First-principles data

compound, functional, remark, result
"Mo/Pt(111) (single adatom, 3% biaxial compression)", transition-state theory on PBEsol with r2SCAN+rVV10's prefactor, not checked against measurements; functionals disagree on its spin, site-to-site jump frequency per path along the easiest direction at 25 °C 1e+10 s⁻¹; site-to-site jump frequency per path along the easiest direction at 100 °C 3.1e+10 s⁻¹; site-to-site jump frequency per path along the easiest direction at 250 °C 1.1e+11 s⁻¹
"a single Sb adatom on bare cubic TaN(100), distorted", transition-state theory on rev-vdW-DF2, "the same calculation in r2SCAN+rVV10 missed its lab check on barriers; a lower route may have been missed; a soft, vacancy-free slab, unlike the real crystal", site-to-site jump frequency per path along the easiest direction at 25 °C 270000 s⁻¹; site-to-site jump frequency per path along the easiest direction at 100 °C 6e+06 s⁻¹; site-to-site jump frequency per path along the easiest direction at 250 °C 2e+08 s⁻¹; site-to-site jump frequency per path along the easiest direction at 400 °C 1.4e+09 s⁻¹
isolated In adatom on a 1T-ZrS₂ monolayer, transition-state theory on PBEsol with r2SCAN+rVV10's prefactor, "the same calculation in r2SCAN+rVV10 missed its lab check on barriers; only a scale, as the barrier is under 3 kT", site-to-site jump frequency per path along the easiest direction at 400 °C 9.7e+10 s⁻¹
In monomer on monolayer WSe₂, transition-state theory on r2SCAN+rVV10, "this method missed its lab check on barriers; only a scale, as the barrier is under 3 kT", site-to-site jump frequency per path along the easiest direction at 250 °C 1e+11 s⁻¹; site-to-site jump frequency per path along the easiest direction at 400 °C 1.7e+11 s⁻¹
a single Al adatom on Al(111) with Pd in a quarter of its top layer, transition-state theory on r2SCAN+rVV10, not checked against measurements; the added element's arrangement is assumed, site-to-site jump frequency per path along the easiest direction at 25 °C 8700 s⁻¹; site-to-site jump frequency per path along the easiest direction at 100 °C 540000 s⁻¹; site-to-site jump frequency per path along the easiest direction at 250 °C 6.1e+07 s⁻¹; site-to-site jump frequency per path along the easiest direction at 400 °C 8.3e+08 s⁻¹
single Cr atom adsorbed on Si(111) with a monolayer of Cl (one atop each top-layer Si atom), transition-state theory on r2SCAN+rVV10, "this method missed its lab check on barriers; the adatom is metastable, as it's lower once it enters or rearranges the surface; only a scale, as the barrier is under 3 kT", site-to-site jump frequency per path along the easiest direction at 250 °C 3.7e+11 s⁻¹; site-to-site jump frequency per path along the easiest direction at 400 °C 6.3e+11 s⁻¹
a single Ga adatom on Ir(100), transition-state theory on PBEsol with r2SCAN+rVV10's prefactor, the same calculation in r2SCAN+rVV10 missed its lab check on barriers, site-to-site jump frequency per path along the easiest direction at 25 °C 0.0088 s⁻¹; site-to-site jump frequency per path along the easiest direction at 100 °C 8.5 s⁻¹; site-to-site jump frequency per path along the easiest direction at 250 °C 22000 s⁻¹; site-to-site jump frequency per path along the easiest direction at 400 °C 1.7e+06 s⁻¹
"Co/Rh(111) (single adatom, 1.5% biaxial compression)", transition-state theory on r2SCAN+rVV10 with PBEsol's prefactor, not checked against measurements; the slab's magnetism may be an artefact, site-to-site jump frequency per path along the easiest direction at 25 °C 2.6e+10 s⁻¹; site-to-site jump frequency per path along the easiest direction at 100 °C 6.6e+10 s⁻¹
a single In adatom on Au(111), transition-state theory on r2SCAN+rVV10, "this method missed its lab check on barriers; only a scale, as the barrier is under 3 kT", site-to-site jump frequency per path along the easiest direction at 25 °C 9.8e+10 s⁻¹; site-to-site jump frequency per path along the easiest direction at 100 °C 1.6e+11 s⁻¹; site-to-site jump frequency per path along the easiest direction at 250 °C 2.7e+11 s⁻¹; site-to-site jump frequency per path along the easiest direction at 400 °C 3.7e+11 s⁻¹
a single Al adatom on Ni(100), transition-state theory on RPBE, the same calculation in r2SCAN+rVV10 missed its lab check on barriers, site-to-site jump frequency per path along the easiest direction at 25 °C 270 s⁻¹; site-to-site jump frequency per path along the easiest direction at 100 °C 33000 s⁻¹; site-to-site jump frequency per path along the easiest direction at 250 °C 8.2e+06 s⁻¹; site-to-site jump frequency per path along the easiest direction at 400 °C 1.7e+08 s⁻¹
Si monomer on monolayer MoSe₂, transition-state theory on r2SCAN+rVV10, this method missed its lab check on barriers; the search for paths was incomplete; functionals disagree on its spin, site-to-site jump frequency per path along the easiest direction at 25 °C 3.5e+08 s⁻¹; site-to-site jump frequency per path along the easiest direction at 100 °C 1.7e+09 s⁻¹; site-to-site jump frequency per path along the easiest direction at 250 °C 1e+10 s⁻¹; site-to-site jump frequency per path along the easiest direction at 400 °C 2.9e+10 s⁻¹
one adsorbed Zn atom on an Ti(0001) substrate, transition-state theory on r2SCAN+rVV10 with PBEsol's prefactor, "this method missed its lab check on barriers; only a scale, as the barrier is under 3 kT", site-to-site jump frequency per path along the easiest direction at 25 °C 4.5e+11 s⁻¹; site-to-site jump frequency per path along the easiest direction at 100 °C 6.3e+11 s⁻¹; site-to-site jump frequency per path along the easiest direction at 250 °C 9.2e+11 s⁻¹; site-to-site jump frequency per path along the easiest direction at 400 °C 1.1e+12 s⁻¹
a single Sb adatom on bare β-Mo2N(001), transition-state theory on r2SCAN+rVV10 with rev-vdW-DF2's prefactor, this method missed its lab check on barriers; the slab's magnetism may be an artefact, site-to-site jump frequency per path along the easiest direction at 25 °C 1e-18 s⁻¹; site-to-site jump frequency per path along the easiest direction at 100 °C 1.5e-12 s⁻¹; site-to-site jump frequency per path along the easiest direction at 250 °C 1.5e-05 s⁻¹; site-to-site jump frequency per path along the easiest direction at 400 °C 0.12 s⁻¹
one adsorbed C atom on an Re(0001) substrate, transition-state theory on RPBE with r2SCAN+rVV10's prefactor, the same calculation in r2SCAN+rVV10 missed its lab check on barriers, site-to-site jump frequency per path along the easiest direction at 25 °C 430000 s⁻¹; site-to-site jump frequency per path along the easiest direction at 100 °C 1.3e+07 s⁻¹; site-to-site jump frequency per path along the easiest direction at 250 °C 6.3e+08 s⁻¹; site-to-site jump frequency per path along the easiest direction at 400 °C 5.4e+09 s⁻¹
isolated Ge adatom on a 1T-PtSe₂ monolayer, transition-state theory on PBEsol with r2SCAN+rVV10's prefactor, the same calculation in r2SCAN+rVV10 missed its lab check on barriers, site-to-site jump frequency per path along the easiest direction at 25 °C 1.5 s⁻¹; site-to-site jump frequency per path along the easiest direction at 100 °C 500 s⁻¹; site-to-site jump frequency per path along the easiest direction at 250 °C 380000 s⁻¹; site-to-site jump frequency per path along the easiest direction at 400 °C 1.5e+07 s⁻¹
isolated gold adatom on the (110) surface of tantalum subjected to 1.5% tensile biaxial strain, transition-state theory on r2SCAN+rVV10, not checked against measurements, site-to-site jump frequency per path along the easiest direction at 25 °C 72000 s⁻¹; site-to-site jump frequency per path along the easiest direction at 100 °C 1.8e+06 s⁻¹; site-to-site jump frequency per path along the easiest direction at 250 °C 7.3e+07 s⁻¹; site-to-site jump frequency per path along the easiest direction at 400 °C 5.7e+08 s⁻¹
one adsorbed Sn atom on an Nb(110) substrate, transition-state theory on r2SCAN+rVV10, this method missed its lab check on barriers, site-to-site jump frequency per path along the easiest direction at 25 °C 5.7e+07 s⁻¹; site-to-site jump frequency per path along the easiest direction at 100 °C 4.4e+08 s⁻¹; site-to-site jump frequency per path along the easiest direction at 250 °C 4.5e+09 s⁻¹; site-to-site jump frequency per path along the easiest direction at 400 °C 1.6e+10 s⁻¹
one adsorbed Ti atom on an Mg(0001) substrate, transition-state theory on PBEsol with r2SCAN+rVV10's prefactor, "the same calculation in r2SCAN+rVV10 missed its lab check on barriers; only a scale, as the barrier is under 3 kT", site-to-site jump frequency per path along the easiest direction at 25 °C 4.3e+11 s⁻¹; site-to-site jump frequency per path along the easiest direction at 100 °C 5.9e+11 s⁻¹; site-to-site jump frequency per path along the easiest direction at 250 °C 8.5e+11 s⁻¹; site-to-site jump frequency per path along the easiest direction at 400 °C 1e+12 s⁻¹
S_1 on clean TaC(100), transition-state theory on r2SCAN+rVV10, this method missed its lab check on barriers, site-to-site jump frequency per path along the easiest direction at 25 °C 26000 s⁻¹; site-to-site jump frequency per path along the easiest direction at 100 °C 1.1e+06 s⁻¹; site-to-site jump frequency per path along the easiest direction at 250 °C 7.7e+07 s⁻¹; site-to-site jump frequency per path along the easiest direction at 400 °C 8.3e+08 s⁻¹
one adsorbed Cu atom on an Os(0001) substrate, transition-state theory on PBEsol with r2SCAN+rVV10's prefactor, "the same calculation in r2SCAN+rVV10 missed its lab check on barriers; only a scale, as the barrier is under 3 kT", site-to-site jump frequency per path along the easiest direction at 400 °C 1.3e+11 s⁻¹
"Ge/α-Al₂O₃(0001) (single adatom, clean surface)", transition-state theory on HSE06//r2SCAN+rVV10 with r2SCAN+rVV10's prefactor, the same calculation in r2SCAN+rVV10 missed its lab check on barriers, site-to-site jump frequency per path along the easiest direction at 25 °C 720000 s⁻¹; site-to-site jump frequency per path along the easiest direction at 100 °C 1.4e+07 s⁻¹; site-to-site jump frequency per path along the easiest direction at 250 °C 4.3e+08 s⁻¹; site-to-site jump frequency per path along the easiest direction at 400 °C 2.9e+09 s⁻¹
single sulfur adatom on bare WC(0001) ending in W, transition-state theory on r2SCAN+rVV10, this method missed its lab check on barriers, site-to-site jump frequency per path along the easiest direction at 25 °C 0.031 s⁻¹; site-to-site jump frequency per path along the easiest direction at 100 °C 24 s⁻¹; site-to-site jump frequency per path along the easiest direction at 250 °C 46000 s⁻¹; site-to-site jump frequency per path along the easiest direction at 400 °C 3e+06 s⁻¹
Ag_1 on clean InAs(110), transition-state theory on r2SCAN+rVV10, this method missed its lab check on barriers, site-to-site jump frequency per path along the easiest direction at 25 °C 2e+08 s⁻¹; site-to-site jump frequency per path along the easiest direction at 100 °C 1.2e+09 s⁻¹; site-to-site jump frequency per path along the easiest direction at 250 °C 9.2e+09 s⁻¹; site-to-site jump frequency per path along the easiest direction at 400 °C 2.8e+10 s⁻¹
a single Au adatom on Ru(0001) under 3% of biaxial compression, transition-state theory on PBEsol with r2SCAN+rVV10's prefactor, "not checked against measurements; only a scale, as the barrier is under 3 kT", site-to-site jump frequency per path along the easiest direction at 250 °C 1.1e+11 s⁻¹; site-to-site jump frequency per path along the easiest direction at 400 °C 1.7e+11 s⁻¹
isolated titanium adatom on the (110) surface of copper subjected to 1.5% tensile biaxial strain, transition-state theory on RPBE with r2SCAN+rVV10's prefactor, "not checked against measurements; the adatom is metastable, as it's lower once it enters or rearranges the surface; only a scale, as the barrier is under 3 kT", site-to-site jump frequency per path along the easiest direction at 400 °C 1.3e+11 s⁻¹
Cl monomer on monolayer MoTe₂, transition-state theory on PBEsol with r2SCAN+rVV10's prefactor, "the same calculation in r2SCAN+rVV10 missed its lab check on barriers; only a scale, as the barrier is under 3 kT", site-to-site jump frequency per path along the easiest direction at 25 °C 3.2e+11 s⁻¹; site-to-site jump frequency per path along the easiest direction at 100 °C 4.6e+11 s⁻¹; site-to-site jump frequency per path along the easiest direction at 250 °C 7e+11 s⁻¹; site-to-site jump frequency per path along the easiest direction at 400 °C 8.8e+11 s⁻¹
isolated gold adatom on the (110) surface of tungsten subjected to 1.5% tensile biaxial strain, transition-state theory on r2SCAN+rVV10, not checked against measurements, site-to-site jump frequency per path along the easiest direction at 25 °C 3.7e+07 s⁻¹; site-to-site jump frequency per path along the easiest direction at 100 °C 2.9e+08 s⁻¹; site-to-site jump frequency per path along the easiest direction at 250 °C 3e+09 s⁻¹; site-to-site jump frequency per path along the easiest direction at 400 °C 1.1e+10 s⁻¹
one adsorbed Nb atom on an Ag(111) substrate, transition-state theory on RPBE with r2SCAN+rVV10's prefactor, "the same calculation in r2SCAN+rVV10 missed its lab check on barriers; only a scale, as the barrier is under 3 kT", site-to-site jump frequency per path along the easiest direction at 25 °C 8.1e+11 s⁻¹; site-to-site jump frequency per path along the easiest direction at 100 °C 9e+11 s⁻¹; site-to-site jump frequency per path along the easiest direction at 250 °C 1e+12 s⁻¹; site-to-site jump frequency per path along the easiest direction at 400 °C 1.1e+12 s⁻¹
Mn_1 on clean GaAs(110), transition-state theory on r2SCAN+rVV10, this method missed its lab check on barriers, site-to-site jump frequency per path along the easiest direction at 25 °C 1.5e+06 s⁻¹; site-to-site jump frequency per path along the easiest direction at 100 °C 2.6e+07 s⁻¹; site-to-site jump frequency per path along the easiest direction at 250 °C 6.8e+08 s⁻¹; site-to-site jump frequency per path along the easiest direction at 400 °C 4.1e+09 s⁻¹
isolated Zn adatom on a 1T-HfS₂ monolayer, transition-state theory on PBEsol, "the same calculation in r2SCAN+rVV10 missed its lab check on barriers; the prefactor is assumed, and may be tenfold off", site-to-site jump frequency per path along the easiest direction at 25 °C 5e+10 s⁻¹; site-to-site jump frequency per path along the easiest direction at 100 °C 1.6e+11 s⁻¹
isolated Mn atom adsorbed on 1L-WS₂ at +3% biaxial strain, transition-state theory on HSE06//r2SCAN+rVV10 with r2SCAN+rVV10's prefactor, the same calculation in r2SCAN+rVV10 missed its lab check on barriers; the program warned about an electronic state; may depend on the cell and k-mesh; functionals disagree on its spin, site-to-site jump frequency per path along the easiest direction at 25 °C 5.3e+08 s⁻¹; site-to-site jump frequency per path along the easiest direction at 100 °C 3e+09 s⁻¹; site-to-site jump frequency per path along the easiest direction at 250 °C 2.2e+10 s⁻¹; site-to-site jump frequency per path along the easiest direction at 400 °C 6.5e+10 s⁻¹
one adsorbed Hf atom on an Mo(211) substrate, transition-state theory on RPBE with r2SCAN+rVV10's prefactor, the same calculation in r2SCAN+rVV10 missed its lab check on barriers, site-to-site jump frequency per path along the easiest direction at 25 °C 140000 s⁻¹; site-to-site jump frequency per path along the easiest direction at 100 °C 3.8e+06 s⁻¹; site-to-site jump frequency per path along the easiest direction at 250 °C 1.6e+08 s⁻¹; site-to-site jump frequency per path along the easiest direction at 400 °C 1.3e+09 s⁻¹